Computed values

Formula & Case & Theory & Remark & Reaction energy (each species adsorbed separately) [eV] \\
\hline
reaction Ru(C6H6)(chd)* → Ru(cyclo[CCHCHCHCHCH])(chd)* + H* on Ru(10-11) & chd: 1,3-cyclohexadiene & r²SCAN+rVV10//rev-vdW-DF2 & this method puts whole depositions too far uphill & -3.43 \\